Simulation summary

[RPBE//rev-vdW-DF2] HCOO adsorbed on Ru(10-15) precovered with 1.2 chd per nm², 1.69 nm² cell, chd: 1,3-cyclohexadiene (remark: the same calculation in rev-vdW-DF2 missed its lab check on clean surfaces): ΔEf (vs. H2O(g), CH4(g), H2(g)) = 0.99 eV